DFT results

When a regular Si atom (as a self-trapping site) near the interface of amorphous HfO2 on amorphous SiO2 (distance to interface 1 = 2.2 Å, in a-SiO2, O coordination number 4) is calculated with DFT-HSE06 (remark: one site in one model), the total spin magnetization in charge state -2 is 0.00 μB.
When an O-vacancy defect with NH added, near the a-La2O3/a-SiO2 heterointerface (0.5 Å into the a-La2O3 from interface 1) is calculated with DFT-HSE06 (remark: one site in one model; the passivant doesn't stay bonded at the defect; its depth differs with its charge), the total spin magnetization in charge state +4 is 0.00 μB.